Computed values

rev-vdW-DF2 predicts that Ir(C₂H₄)* decomposition to Ir* + C₂H₄* on Ir(111) in the presence of 3.9 preadsorbed I per nm² (1.03 nm² cell) (remark: DFT didn't follow the whole path) has a length of the breaking Ir-C bond in the transition state of 2.47 Å, a modulus of the imaginary harmonic frequency of the transition structure on a rigid slab of 89 1/cm, a net Bader charge of the adsorbate at the transition state of -0.08 e and a ZPE correction to Ea,fwd of -0.04 eV.